First-principles data

r2SCAN+rVV10 predicts that a vacuum-separated HfO₂ (100) slab containing 6 cation layers and constructed from the monoclinic structure (space group P21/c) (with 2 × (O added as a peroxide) on each face per 27 Å² cell) (remark: the same calculation in HSE06 missed its lab check; the k-mesh can miss a band edge) has an ionisation energy (from the bulk band edge, mean of both faces) of 9.35 eV.
one-shot HSE06 on r2SCAN+rVV10 orbitals and geometries gives a vacuum-separated ZrO₂ (1̄11) slab containing 5 cation layers and constructed from the monoclinic structure (space group P21/c) (with 4 HF taken up on each face per 44 Å² cell) (remark: not checked against measurements; sensitive to the arrangement of H; the k-mesh can miss a band edge) an ionisation energy (mean of both faces) of 7.54 eV, an electron affinity (mean of both faces) of 2.07 eV and a computed band gap (counting any surface states) of 5.5 eV.
r2SCAN+rVV10 predicts that a vacuum-separated Hf₀.₅Zr₀.₅O₂ (100) slab containing 6 cation layers and constructed from the monoclinic structure (space group P21/c) (Hf and Zr in alternate planes, with 3 H2O taken up on each face per 27 Å² cell) (remark: the same calculation in HSE06 missed its lab check; some molecules are loosely bound and turn easily; sensitive to the arrangement of H; the k-mesh can miss a band edge) has an ionisation energy (from the bulk band edge, mean of both faces) of 6.52 eV.